{"formula": "KZnScTe3", "sg": "No. 63", "case": "(010) surface", "xc": "the study of adsorption in HSE06 (starting from r²SCAN+rVV10's structures)", "CO adsorption energy (HSE06) [eV]": -0.14}
{"formula": "Mn4Ni8Ga3Ge", "sg": "No. 166", "xc": "DFT-r2SCAN", "formation energy of the most stable exchange antisite pair [eV]": 0.01}